Simulation summary

Within DFT (r2SCAN), the shifted (110) antiphase boundary in AlN (aluminum nitride) [F-43m] (after in-plane rigid-body translation from the ideal structure, repeat period 30 Å) (remark: not checked against measurements) is found to have a theoretical bandgap of the fault-free crystal of 3.943 eV. the reaction CH3OH* → CH3O* + H* on Mo(110) precovered with 1.7 PhEt per nm² (1.75 nm² cell, PhEt: ethylbenzene) was studied in harmonic transition-state theory on rev-vdW-DF2 (remark: this method missed its lab check on clean surfaces' barriers; the search may have missed a lower arrangement of the layer; any barrier to entering the layer is left out), where its log₁₀ of the reaction probability per gas-surface collision at 300 °C, without blocking by the layer equals 0.0. Within r²SCAN+rVV10 on rescaled r²SCAN geometries, oxygen trapped by the silicon vacancy in TiSi (titanium monosilicide) [Pnma] (O adjacent to 5 Ti) (remark: not checked against measurements) is found to have a vacancy trapping energy of interstitial oxygen neglecting zero-point energy (positive when trapping is favorable) of 3.29 eV and an O–vacancy binding energy (relative to interstitial O, positive for attraction, with r2SCAN ZPE correction) of 3.32 eV. Within ωB97M-V//ωB97X-D3(BJ), gaseous ZnEt(OSiMe3) (name: ethyl(trimethylsiloxo)zinc) (remark: not checked against measurements) is found to have a vertical ionization energy of 9.53 eV and an AIE of 8.71 eV.